formula & case & method & remark & result \\
\hline
clean Ru(0001) & HfCl4 adsorbed on a full inhibitor layer of butyl(dimethylamino)dimethylsilane (bound by SiMe2(nBu)(NMe2) → SiC8H20N* + ½ H2; 1.9 per nm²), less one molecule per cell,, 1.57 nm² of surface per supercell & transition-state theory on rev-vdW-DF2//r2SCAN+rVV10 & not checked against measurements; with estimated vibrations & Arrhenius activation energy E$_{a}$,des for desorption of the intact molecule, T = 250 °C 2.77 eV; log10 of the rate constant for non-dissociative desorption in s⁻¹ at 150 °C -15.4; log10 of the rate constant for non-dissociative desorption in s⁻¹ at 250 °C -9.1; log10 of the rate constant for non-dissociative desorption in s⁻¹ at 350 °C -4.8 \\
amorphous MoO$_{3}$ with 4.1 × 10¹⁴ OH/cm² (model of Mo native oxide) & reaction [C5H5N]* + Ru(tmm)(CO)3 → [C5H5N]Ru(tmm)(CO)2* + CO (Ru(tmm)(CO)3 = tricarbonyl(trimethylenemethane)ruthenium) at a full inhibitor layer of pyridine (bound by pyridine → C5H4N* + H*; 2.0 per nm²), 1.46 nm² of surface per supercell & r2SCAN+rVV10 & not checked against measurements; a structure isn't fully relaxed; one patch of a glass that a learned potential made & reaction energy with the products still adsorbed, referenced to the separated reactants 0.99 eV \\
(111) face of TiN with a complete NH adlayer in the bulk-continuation nitrogen sites & bis(cyclopentadienyl)ruthenium adsorbed, 0.93 nm² of surface per supercell & transition-state theory on r2SCAN+rVV10 & not checked against measurements & Arrhenius activation energy E$_{a}$,des for desorption of the intact molecule, T = 250 °C 0.54 eV; log10 of the attempt frequency for molecular desorption in s⁻¹ at 250 °C 16.5; log10 of the rate constant for non-dissociative desorption in s⁻¹ at 150 °C 10.0; log10 of the rate constant for non-dissociative desorption in s⁻¹ at 250 °C 11.3; log10 of the rate constant for non-dissociative desorption in s⁻¹ at 350 °C 12.1; log10 of the rate constant for non-dissociative desorption in s⁻¹ at 450 °C 12.7 \\
clean Cu(111) & tetraisopropoxohafnium adsorbed on a full inhibitor layer of acetic acid (bound by AcOH → C2H3O2* + ½ H2; 6.7 per nm²), less one molecule per cell,, 1.48 nm² of surface per supercell & transition-state theory on optB88-vdW//r2SCAN+rVV10 & not checked against measurements; with estimated vibrations & Arrhenius activation energy E$_{a}$,des for desorption of the intact molecule, T = 250 °C 1.02 eV; log10 of the rate constant for non-dissociative desorption in s⁻¹ at 150 °C 7.7; log10 of the rate constant for non-dissociative desorption in s⁻¹ at 250 °C 10.1; log10 of the rate constant for non-dissociative desorption in s⁻¹ at 350 °C 11.6 \\
a-SiO$_{2}$ (4.1 OH/nm²) & reaction O-H* + Co(iPr-amd)2 → O-Co(iPr-amd)* + HiPr-amd (Co(iPr-amd)2 = bis(N,N'-diisopropylacetamidinato)cobalt) at a full inhibitor layer of (dimethylamino)trimethylsilane (bound by SiMe3(NMe2) + H* → SiC3H9* + C2H7N; 2.8 per nm²), less one molecule per cell,, lateral cell area 1.45 nm², under 10 Pa of gas & transition-state theory on r2SCAN+rVV10 & not checked against measurements; one patch of a glass that a learned potential made; the slab has a lower form; with estimated vibrations & log10(r$_{net}$ / s⁻¹) per site at 150 °C, competing reactions neglected -0.3; log10(r$_{net}$ / s⁻¹) per site at 250 °C, competing reactions neglected -1.2; log10(r$_{net}$ / s⁻¹) per site at 350 °C, competing reactions neglected -1.8 \\
a-HfO$_{2}$ (6.7 OH/nm²) & reaction Hf(NMe2)4 → HfC8H24N4(H)* (in which the surface's O-H bond parts, with what it took from the surface in brackets; Hf(NMe2)4 = tetrakis(dimethylamido)hafnium) at a full inhibitor layer of (3-aminopropyl)triethoxysilane (bound by APTES + H* → SiC7H18NO2* + C2H6O; 1.7 per nm²), less one molecule per cell,, 1.19 nm² of surface per supercell & rev-vdW-DF2//r2SCAN+rVV10 & not checked against measurements; from a constrained structure, not a true saddle; one patch of a glass that a learned potential made; the reference layer relaxed to a lower form & energy of the transition state with respect to the separated reactants -0.88 eV; activation energy from the adsorbed state 0.32 eV \\
bare W(110) & dimethylbis(methylcyclopentadienyl)hafnium adsorbed on a full inhibitor layer of acetic acid (bound by AcOH → C2H3O2* + ½ H2; 7.4 per nm²), 1.48 nm² cell & optB88-vdW//r2SCAN+rVV10 & not checked against measurements; its electronic state is in doubt & molecular adsorption energy (negative if bound) -0.62 eV \\
a-Al$_{2}$O$_{3}$ (7.2 OH/nm²) & GaCl3 adsorbed on a full inhibitor layer of aniline (bound by aniline + OH* → C6H6N* + H2O; 4.5 per nm²), 1.11 nm² of surface per supercell & transition-state theory on HSE06-D3(BJ)//r2SCAN+rVV10 & not checked against measurements; one patch of a glass that a learned potential made; the slab has a lower form; with estimated vibrations & log10 of the rate constant for non-dissociative desorption in s⁻¹ at 150 °C 12.4 \\
a-Si$_{3}$N$_{4}$ with 4.3 NH$_{2}$/nm² and 4.3 NH/nm² & bis(ethylcyclopentadienyl)ruthenium adsorbed on a full inhibitor layer of (3-aminopropyl)triethoxysilane (bound by APTES → SiC9H22NO3* + H*; 1.7 per nm²), 1.16 nm² of surface per supercell & rev-vdW-DF2//r2SCAN+rVV10 & not checked against measurements; one patch of a glass that a learned potential made; the reference layer relaxed to a lower form; the slab has a lower form & molecular adsorption energy (negative if bound) -0.78 eV \\
amorphous Ta$_{2}$O$_{5}$ with 4.7 OH nm⁻² after the reaction O-H* + MoOCl$_{4}$ → O-MoOCl$_{3}$* + HCl & reaction MoOCl3* + H2 → MoHOCl2* + HCl, 1.27 nm² of surface per supercell & HSE06-D3(BJ)//r2SCAN+rVV10 & not checked against measurements; one patch of a glass that a learned potential made; the precursor's own reaction is doubtful; the slab has a lower form & reaction energy with the products still adsorbed, referenced to the separated reactants 0.42 eV; ΔE$_{r}$ for non-interacting reactants going to non-interacting products 0.86 eV; product desorption energy 0.44 eV \\
Si(100)-(2×1), with one NH2 and one H on each dimer, and every NH2 on the same side of the row & tricarbonyl(2,3-dimethylbutadiene)ruthenium adsorbed, 1.18 nm² cell & transition-state theory on optB88-vdW//r2SCAN+rVV10 & not checked against measurements & Arrhenius activation energy E$_{a}$,des for desorption of the intact molecule, T = 250 °C 0.67 eV; log10 of the rate constant for non-dissociative desorption in s⁻¹ at 150 °C 9.9; log10 of the rate constant for non-dissociative desorption in s⁻¹ at 250 °C 11.4; log10 of the rate constant for non-dissociative desorption in s⁻¹ at 350 °C 12.4; log10 of the rate constant for non-dissociative desorption in s⁻¹ at 450 °C 13.1 \\
TiC(100) (clean surface) & reaction RuO4 → RuO3* + O*, 1.21 nm² of surface per supercell & rev-vdW-DF2//r2SCAN+rVV10 & r2SCAN+rVV10 missed its lab check on barriers; a structure isn't fully relaxed; its electronic state is in doubt & activation energy from the adsorbed state 1.07 eV; energy of the transition state with respect to the separated reactants -2.85 eV \\
model ruthenium native oxide, disordered RuO$_{2}$ on Ru(0001), OH density 3.8 per nm² & reaction O-H* + HfCp2Cl2 → O-Hf(C5H5)2Cl* + HCl (HfCp2Cl2 = dichlorobis(cyclopentadienyl)hafnium), 1.57 nm² of surface per supercell & r2SCAN+rVV10 & one patch of a glass that a learned potential made & Bader net atomic charge of the reacting O at the saddle point -1.13 e; Bader net atomic charge of the reacting H at the saddle point 0.47 e; Bader net atomic charge of the reacting Hf at the saddle point 2.31 e; Bader net atomic charge of the reacting Cl at the saddle point -0.57 e \\
clean Pt(111) & reaction Ru(chd)(CO)3 → Ru(chd)(CO)2* + CO* (Ru(chd)(CO)3 = tricarbonyl(1,3-cyclohexadiene)ruthenium), lateral cell area 1.07 nm², under 10 Pa of gas & transition-state theory on optB88-vdW//r2SCAN+rVV10 & r2SCAN+rVV10 missed its lab check on sticking probabilities; a higher saddle may lie on the way; an unconfirmed saddle; from a constrained structure, not a true saddle; its electronic state is in doubt; the adsorbed molecule has a nearly broken bond & Arrhenius activation energy for reaction from the adsorbed state (250 °C) 0.12 eV; log10 of the rate constant from the adsorbed state in s⁻¹ at 250 °C 11.7 \\
bare Cu(111) versus β-Si3N4(0001) with 6.0 OH and 6.0 NH per nm² & initial uptake of dimethylbis(methylcyclopentadienyl)hafnium with no inhibitor, precursor at 10 Pa & transition-state theory on rev-vdW-DF2//r2SCAN+rVV10 (no better than guessing on published processes) & this method missed its lab check on sticking probabilities; first steps on ideal surfaces, not a film's selectivity; the limits are for a further step that takes 1 s or no time; the slab has a lower form; this approach missed its lab check on selectivity; uptake on Cu(111) may be too high & lower limit of log10(uptake rate on Cu(111) / uptake rate on hydroxylated Si$_{3}$N$_{4}$) at 150 °C -6.3; lower limit of log10(uptake rate on Cu(111) / uptake rate on hydroxylated Si$_{3}$N$_{4}$) at 250 °C -4.9; lower limit of log10(uptake rate on Cu(111) / uptake rate on hydroxylated Si$_{3}$N$_{4}$) at 350 °C -3.9; upper limit of log10 of the uptake rate on Cu(111) over that on hydroxylated Si$_{3}$N$_{4}$ at 150 °C -3.2; upper limit of log10 of the uptake rate on Cu(111) over that on hydroxylated Si$_{3}$N$_{4}$ at 250 °C -2.7; upper limit of log10 of the uptake rate on Cu(111) over that on hydroxylated Si$_{3}$N$_{4}$ at 350 °C -2.4 \\
a-InGaZnO$_{4}$ (6.9 OH/nm²) & reaction Hf(OtBu)4 → Hf(OtBu)3* + OtBu* (with one of the surface's OH pulled off it and onto the Hf in the product's settled form; Hf(OtBu)4 = tetrakis(tert-butoxo)hafnium), 2.33 nm² of surface per supercell & HSE06-D3(BJ)//r2SCAN+rVV10 & r2SCAN+rVV10 missed its lab check on barriers; a lower path may exist; one patch of a glass that a learned potential made; the slab has a lower form & energy of the transition state with respect to the separated reactants -1.09 eV \\
model of the native oxide film on cobalt, wurtzite CoO(0001) with bridging OH at a surface density of 5.7 nm⁻² & tetrakis(dimethylamido)hafnium adsorbed on a full inhibitor layer of 3-hexyne (bound by hexyne + H* → C6H11*; 2.8 per nm²), less one molecule per cell,, 1.40 nm² of surface per supercell & r2SCAN+rVV10 & not checked against measurements; it binds more strongly between the inhibitors & molecular adsorption energy (negative if bound) -0.95 eV \\
La$_{2}$O$_{3}$(0001) (hexagonal, hydroxylated, 10.0 OH/nm²) & MoCl5 adsorbed on a full inhibitor layer of butanethiol (bound by BuSH + OH* → C4H9S* + H2O; 5.8 per nm²), less one molecule per cell,, 1.20 nm² of surface per supercell & transition-state theory on HSE06-D3(BJ)//r2SCAN+rVV10 & not checked against measurements; its electronic state is in doubt; the slab has a lower form; the surface has many forms, and lower ones may exist; with estimated vibrations & Arrhenius activation energy E$_{a}$,des for desorption of the intact molecule, T = 400 °C 0.63 eV; log10 of the rate constant for non-dissociative desorption in s⁻¹ at 250 °C 10.5; log10 of the rate constant for non-dissociative desorption in s⁻¹ at 400 °C 11.9; log10 of the rate constant for non-dissociative desorption in s⁻¹ at 550 °C 12.7 \\
Si$_{0.5}$Ge$_{0.5}$(100)(2×1) at 1 ML H coverage (one H on each dimer atom) & reaction Ge-H* + B2H6 → Ge-B2H5* + H2, lateral cell area 1.22 nm², under 10 Pa of gas & transition-state theory on r2SCAN+rVV10 & this method missed its lab check on sticking probabilities; one random arrangement of the alloy; other bonds change too & Arrhenius activation energy for reaction from the adsorbed state (250 °C) 1.21 eV; lg(A/s⁻¹) for the forward reaction of the adsorbed reactant, T = 250 °C 12.1; log10 of the rate constant from the adsorbed state in s⁻¹ at 250 °C 0.4; log10(k_−1/s⁻¹) for the reverse step at 250 °C -0.8; log10 of the reactive uptake coefficient at 250 °C -13.1 \\
amorphous WO3 with 4.1 OH per nm² (a model of tungsten's native oxide), carrying the product of O-H* + Ru(EtCp)(dmpd) → O-Ru(EtCp)* + Hdmpd & reaction Ru(EtCp)* + H2 → RuH(EtCp)* + H* (with that H on an atom that held the fragment), lateral cell area 1.46 nm², under 10 Pa of gas & transition-state theory on r2SCAN+rVV10 & not checked against measurements; one patch of a glass that a learned potential made; the adsorbed and transition states count from slightly different forms of the surface; the precursor's own reaction is doubtful; the product can fall back, so it assumes a further step that takes 1 s; the reference surface relaxed to a lower form & log10(r$_{net}$ / s⁻¹) per site at 150 °C, competing reactions neglected -14.4; log10(r$_{net}$ / s⁻¹) per site at 250 °C, competing reactions neglected -13.6; log10(r$_{net}$ / s⁻¹) per site at 350 °C, competing reactions neglected -13.1; log10(r$_{net}$ / s⁻¹) per site at 450 °C, competing reactions neglected -12.8 \\
bare cubic TaN(100), distorted & HfCl4 adsorbed on a full inhibitor layer of 3-hexyne (bound by hexyne → C6H9* + ½ H2; 3.2 per nm²), 1.54 nm² cell & r2SCAN+rVV10 & the ideal slab's distortion is peculiar to this cell & shortest hafnium–hydrogen distance, from the molecule to an inhibitor 2.95 Å; height of the precursor Hf atom above the topmost heavy atom of the undisturbed layer 2.1 Å; net QTAIM (Bader) charge of the adsorbed species 0.00 e \\
H-terminated Ge(100)-(2×1), one H per surface dimer atom & MoF6 adsorbed, 1.28 nm² of surface per supercell & transition-state theory on optB88-vdW//r2SCAN+rVV10 & not checked against measurements; an electron probably moves on adsorption & Arrhenius activation energy E$_{a}$,des for desorption of the intact molecule, T = 250 °C 0.74 eV; log10 of the rate constant for non-dissociative desorption in s⁻¹ at 150 °C 5.9; log10 of the rate constant for non-dissociative desorption in s⁻¹ at 250 °C 7.6; log10 of the rate constant for non-dissociative desorption in s⁻¹ at 350 °C 8.7; log10 of the rate constant for non-dissociative desorption in s⁻¹ at 450 °C 9.5 \\
clean Mo(110) & reaction MoF6 → MoF4* + F* + F* at a full inhibitor layer of acetylacetone (enol) (bound by Hacac → C5H7O2* + ½ H2; 3.3 per nm²), 1.54 nm² of surface per supercell & optB88-vdW//r2SCAN+rVV10 & not checked against measurements; the inhibitors move aside, over an unknown barrier & energy of the transition state with respect to the separated reactants -0.67 eV; reaction energy with the products still adsorbed, referenced to the separated reactants -0.97 eV \\
clean (010) surface of orthorhombic NiSi (Pnma, b < a and b < c) & tricarbonyl(trimethylenemethane)ruthenium adsorbed on a full inhibitor layer of butanethiol (bound by BuSH → C4H9S* + H*; 4.4 per nm²), 1.13 nm² of surface per supercell & rev-vdW-DF2//r2SCAN+rVV10 & not checked against measurements; the slab has a lower form & molecular adsorption energy (negative if bound) -0.49 eV \\
clean Co(0001) & inhibitor layer of trimethoxy(propyl)silane (bound by Si(nPr)(OMe)3 → SiC6H15O3* + ½ H2), inhibitor coverage 0.7 nm⁻² (molecules), 1.47 nm² cell & r2SCAN+rVV10 & a molecule has in effect broken & mean interatomic distance of the Si-Co bonds to the surface 2.22 Å; mean interatomic distance of the C-Co bonds to the surface 2.07 Å; mean interatomic distance of the O-Co bonds to the surface 2.13 Å; mean Bader (QTAIM) charge of a molecule's largest adsorbed fragment -0.50 e; Δμ$_{z}$ of the cell relative to the uninhibited surface, with z along the outward normal and positive meaning positive end outward 0.94 e Å \\